Compound	Case	Method	Remark	Result
hydroxylated m-HfO₂(1̄11) (2.3 terminal OH/nm², 2.3 bridging OH/nm²)	reaction Ru(tmm)(CO)3 → Ru(tmm)(CO)2* + CO (Ru(tmm)(CO)3 = tricarbonyl(trimethylenemethane)ruthenium), A = 1.31 nm², P = 10 Pa	transition-state theory on HSE06-D3(BJ)//r2SCAN+rVV10	r2SCAN+rVV10 missed its lab check on sticking probabilities	Arrhenius activation energy referenced to the adsorbed state at 250 °C 1.52 eV; log10 of the surface reaction rate constant relative to the adsorbed state, k in s⁻¹, T = 250 °C -1.6; base-10 logarithm of the reverse rate coefficient in s⁻¹ at 250 °C 9.1; log10 γ (γ = reaction probability per collision) at 250 °C -11.6
disordered RuO2 layer on Ru(0001), with 3.8 OH per nm² (a model of ruthenium's native oxide), carrying the product of O-H* + MoOCl4 → O-MoOCl3* + HCl	reaction MoOCl3* + H2 → MoHOCl2* + HCl, A = 1.57 nm², P = 10 Pa	transition-state theory on optB88-vdW//r2SCAN+rVV10	not checked against measurements; its electronic state is in doubt; one patch of a glass that a learned potential made	Arrhenius activation energy referenced to the adsorbed state at 250 °C 1.03 eV; log10 of the surface reaction rate constant relative to the adsorbed state, k in s⁻¹, T = 250 °C 1.0; base-10 logarithm of the reverse rate coefficient in s⁻¹ at 250 °C 9.8; −kB d ln k_des/d(1/T) of the gaseous product at 250 °C 0.18 eV; log10 of the desorption rate constant of the gaseous product in s⁻¹ at 250 °C 11.8; log10 γ (γ = reaction probability per collision) at 250 °C -12.6
bare tungsten(110)	reaction WF6 → WF5* + F* at a full inhibitor layer of acetylacetone (enol) (bound by Hacac → C5H7O2* + ½ H2; 2.7 per nm²), less one molecule per cell,, A = 1.48 nm², P = 10 Pa	transition-state theory on rev-vdW-DF2//r2SCAN+rVV10	not checked against measurements; an unconfirmed saddle; with estimated vibrations	Arrhenius activation energy referenced to the adsorbed state at 400 °C 0.08 eV; log10 of the surface reaction rate constant relative to the adsorbed state, k in s⁻¹, T = 400 °C 12.7; base-10 logarithm of the reverse rate coefficient in s⁻¹ at 400 °C 0.8; log10 γ (γ = reaction probability per collision) at 400 °C 0.0
a-SiO₂ (4.1 OH/nm²)	reaction C8H18O3P* + H2 → OctPO3H2 + H* at a full inhibitor layer of octylphosphonic acid (bound by OctPO3H2 + OH* → PC8H18O3* + H2O; 4.1 per nm²), A = 1.45 nm², P = 10 Pa	transition-state theory on r2SCAN+rVV10	this method missed its lab check on layers' densities and losses; one patch of a glass that a learned potential made; the reference surface relaxed to a lower form; the slab has a lower form	Arrhenius activation energy referenced to the adsorbed state at 250 °C 1.63 eV; log10 of the prefactor of the reaction from the adsorbed state in s⁻¹ at 250 °C 11.4; log10 of the surface reaction rate constant relative to the adsorbed state, k in s⁻¹, T = 250 °C -4.3; base-10 logarithm of the reverse rate coefficient in s⁻¹ at 250 °C 7.1; −kB d ln k_des/d(1/T) of the gaseous product at 250 °C 1.30 eV; log10 of the product desorption prefactor in s⁻¹ (250 °C) 21.5
a-InGaZnO₄ (6.9 OH/nm²)	reaction O-H* + Hf(NEtMe)4 → O-Hf(NEtMe)3* + HNEtMe (Hf(NEtMe)4 = tetrakis(ethylmethylamido)hafnium), A = 2.33 nm², P = 10 Pa	transition-state theory on optB88-vdW//r2SCAN+rVV10	r2SCAN+rVV10 missed its lab check on sticking probabilities; includes a rearrangement of the surface; one patch of a glass that a learned potential made; other bonds change too; the adsorbed molecule has a nearly broken bond; the slab has a lower form	Arrhenius activation energy referenced to the adsorbed state at 250 °C 0.02 eV; log10 of the surface reaction rate constant relative to the adsorbed state, k in s⁻¹, T = 250 °C 12.6
TiN(111), with a full layer of O in the places of the next N, and H on one O in three, carrying the product of O-H* + CoCp(CO)2 → O-Co(CO)2* + CpH	reaction Co(CO)2* + H2 → Co(CO)(H2)* + CO, A = 0.93 nm², P = 10 Pa	transition-state theory on optB88-vdW//r2SCAN+rVV10	not checked against measurements; includes a rearrangement of the surface; the precursor's own reaction is doubtful	Arrhenius activation energy referenced to the adsorbed state at 250 °C 1.08 eV; log10 of the surface reaction rate constant relative to the adsorbed state, k in s⁻¹, T = 250 °C 2.3
amorphous Si3N4 with 4.3 NH2 and 4.3 NH per nm², carrying the product of N-H* + Ru(acac)3 → N-Ru(acac)2* + Hacac	reaction Ru(acac)2* + H2 → RuH(acac)* + Hacac, 2.33 nm² cell, gas at 10 Pa	transition-state theory on rev-vdW-DF2//r2SCAN+rVV10	not checked against measurements; a higher saddle may lie on the way; an approximate top, which may be no true saddle; its edge-sharing tetrahedra may be unusually reactive; one patch of a glass that a learned potential made; the slab has a lower form	Arrhenius activation energy referenced to the adsorbed state at 250 °C 1.18 eV; log10 of the surface reaction rate constant relative to the adsorbed state, k in s⁻¹, T = 250 °C -1.3; base-10 logarithm of the reverse rate coefficient in s⁻¹ at 250 °C 8.9; log10 γ (γ = reaction probability per collision) at 250 °C -15.0
bare copper(100)	reaction RuO4 → RuO3* + O*, A = 1.01 nm², P = 10 Pa	transition-state theory on r2SCAN+rVV10	this method missed its lab check on sticking probabilities; a higher saddle may lie on the way; the path was followed in a higher electronic state	Arrhenius activation energy referenced to the adsorbed state at 250 °C 0.22 eV; log10 of the prefactor of the reaction from the adsorbed state in s⁻¹ at 250 °C 12.0; log10 of the surface reaction rate constant relative to the adsorbed state, k in s⁻¹, T = 250 °C 9.8; base-10 logarithm of the reverse rate coefficient in s⁻¹ at 250 °C 4.2; log10 γ (γ = reaction probability per collision) at 250 °C 0.0
bare ruthenium(0001)	reaction RuO4 → RuO3* + O* at a full inhibitor layer of butanoic acid (bound by nPrCOOH → C4H7O2* + ½ H2; 6.3 per nm²), less one molecule per cell,, A = 1.57 nm², P = 10 Pa	transition-state theory on optB88-vdW//r2SCAN+rVV10	not checked against measurements; from a constrained structure, not a true saddle; the adsorbed precursor is ionized, so this holds only at about one per cell; the inhibitors move aside, over an unknown barrier; the rate leaves out the wait in a deeper state, so may be far too fast; the top may be a constrained point on the way into the layer; with estimated vibrations	Arrhenius activation energy referenced to the adsorbed state at 250 °C 0.83 eV; log10 of the surface reaction rate constant relative to the adsorbed state, k in s⁻¹, T = 250 °C 4.0
bare molybdenum(110)	reaction MoO2Cl2 → MoO2Cl2* (between the inhibitors) at a full inhibitor layer of 1-octanethiol (bound by OctSH → C8H17S* + ½ H2; 5.9 per nm²), less one molecule per cell,, A = 1.54 nm², P = 10 Pa	transition-state theory on rev-vdW-DF2//r2SCAN+rVV10	not checked against measurements; from a constrained structure, not a true saddle; the reference layer relaxed to a lower form; the top may be a constrained point on the way into the layer; with estimated vibrations	Arrhenius activation energy referenced to the adsorbed state at 400 °C 0.56 eV; log10 of the surface reaction rate constant relative to the adsorbed state, k in s⁻¹, T = 400 °C 8.0; base-10 logarithm of the reverse rate coefficient in s⁻¹ at 400 °C -6.6; log10 γ (γ = reaction probability per collision) at 400 °C -5.0
amorphous MoO3 with 4.1 OH per nm² (a model of molybdenum's native oxide), carrying the product of Mo(MeCp)(CO)2(NO) → Mo(MeCp)(CO)(NO)* + CO	reaction Mo(MeCp)(CO)(NO)* + H2 → MoH(MeCp)(CO)(NO)* + H* (with that H on an atom that held the fragment, with further changes of bonds), A = 1.46 nm², P = 10 Pa	transition-state theory on r2SCAN+rVV10	not checked against measurements; a spin crossing wasn't calculated; one patch of a glass that a learned potential made; the precursor's own reaction is doubtful	Arrhenius activation energy referenced to the adsorbed state at 250 °C 1.06 eV; log10 of the prefactor of the reaction from the adsorbed state in s⁻¹ at 250 °C 11.0; log10 of the surface reaction rate constant relative to the adsorbed state, k in s⁻¹, T = 250 °C 0.7; log₁₀ of the forward reaction rate per surface site (s⁻¹) at 250 °C, back reaction ignored -7.2
adsorbate-free amorphous Al₂O₃	reaction [C6H5N]H* + Ru(EtCp)2 → [C6H5N]Ru(EtCp)* + EtCpH (Ru(EtCp)2 = bis(ethylcyclopentadienyl)ruthenium) at a full inhibitor layer of aniline (bound by aniline → C6H6N* + H*; 2.7 per nm²), less one molecule per cell,, A = 1.11 nm², P = 10 Pa	transition-state theory on rev-vdW-DF2//r2SCAN+rVV10	not checked against measurements; crowded by its periodic images; one patch of a glass that a learned potential made; with estimated vibrations	Arrhenius activation energy referenced to the adsorbed state at 250 °C 3.59 eV; log10 of the surface reaction rate constant relative to the adsorbed state, k in s⁻¹, T = 250 °C -20.9
wz-CoO(0001) with 5.7 bridging OH nm⁻², as a model of the native oxide on cobalt	reaction C4H9S* + H2O → BuSH + OH* at a full inhibitor layer of butanethiol (bound by BuSH + OH* → C4H9S* + H2O; 5.7 per nm²), A = 1.40 nm², P = 10 Pa	transition-state theory on r2SCAN+rVV10	this method missed its lab check on layers' densities and losses; includes a rearrangement of the surface; may be too slow, as its settled product isn't used	Arrhenius activation energy referenced to the adsorbed state at 250 °C 0.21 eV; log10 of the prefactor of the reaction from the adsorbed state in s⁻¹ at 250 °C 12.9; log10 of the surface reaction rate constant relative to the adsorbed state, k in s⁻¹, T = 250 °C 10.9